First-principles data

| compound | space group | system | theory | remark | result | experiment |
|---|---|---|---|---|---|---|
| orthorhombic Na2InGaH4 | Amm2 | uniaxially strained by +2.4% along [001] | SOGGA11 | doubtful | direction-averaged n(0) 2.750 | - |
| tetragonal RbLiCdS2 | I-4m2 | - | PBEsol | - | direction-averaged n(0) 2.149 | - |
| tetragonal Zn4S2SeTe | I-4 | - | PBEsol | - | direction-averaged n(0) 2.695 | - |
| rhombohedral GaAl6P7 | R3m | - | PBEsol | - | direction-averaged n(0) 2.936; linear birefringence (e-ray index minus o-ray index) -0.009 | - |
| Mg2Cd3ZnS6 | P-4m2 | - | PBEsol | - | direction-averaged n(0) 2.330 | - |
| wurtzite GaN | P63mc | - | r²SCAN | - | direction-averaged n(0) 2.330; linear birefringence (e-ray index minus o-ray index) 0.032 | refractive index 2.5 (wurtzite) |
| RbAg3Se2 | P-3m1 | - | PBEsol | - | direction-averaged n(0) 2.373 | - |
| BiGaO3 | Cm | at 12 GPa | r²SCAN | - | direction-averaged n(0) 2.351 | - |
| tetragonal LiGaS2 | P-4m2 | - | PBEsol | - | direction-averaged n(0) 2.248; linear birefringence (e-ray index minus o-ray index) -0.142 | - |
| rhombohedral Sr2SeTe | R-3m | - | r²SCAN | - | direction-averaged n(0) 2.248; linear birefringence (e-ray index minus o-ray index) -0.007 | - |
| tetragonal In2S2Se | I41md | - | PBEsol | - | direction-averaged n(0) 2.284 | - |
| tetragonal AlNbO4 | I-4m2 | - | PBEsol | - | direction-averaged n(0) 2.234 | - |
| trigonal HgAlSI | P3m1 | - | PBEsol | doubtful | direction-averaged n(0) 2.464 | - |
| rhombohedral CsBiS2 | R3m | - | PBEsol | - | direction-averaged n(0) 2.813 | - |
| SnSi4C5 | I-4 | - | PBEsol | - | direction-averaged n(0) 2.793; linear birefringence (e-ray index minus o-ray index) 0.014 | - |
| trigonal Be4CdZn3Te8 | P3m1 | - | PBEsol | - | direction-averaged n(0) 2.848 | - |
| rhombohedral Sr2PCl | R-3m | - | PBEsol | - | direction-averaged n(0) 2.364 | - |
| trigonal BaZnOSe | P3m1 | - | PBEsol | - | direction-averaged n(0) 2.397 | - |
| RbBiSe2 | R-3m | - | PBEsol | - | direction-averaged n(0) 3.046 | - |
| Ca2NBr | R3m | - | PBEsol | - | direction-averaged n(0) 2.262; linear birefringence (e-ray index minus o-ray index) -0.014 | - |
| orthorhombic InAl5As6 | C222 | - | PBEsol | - | direction-averaged n(0) 3.195 | - |
| SrGeSn2O6 | Imm2 | - | PBEsol | - | direction-averaged n(0) 2.278 | - |
| tetragonal Rb2Na2SeTe | P4mm | - | PBEsol | - | direction-averaged n(0) 2.049 | - |
| tetragonal BaSrTe2 | P4/mmm | at 1 gigapascals | PBEsol | - | direction-averaged n(0) 2.532 | - |